DFT results

r²SCAN predicts that Al at the (11-21)[1-100] symmetric tilt grain boundary of hcp Ru (substitutional at the most open Ru site, one solute per 0.84 nm²) (remark: this method missed its lab check) has a segregation energy from a substitutional site in bulk Ru (negative if bound) of -0.54 eV.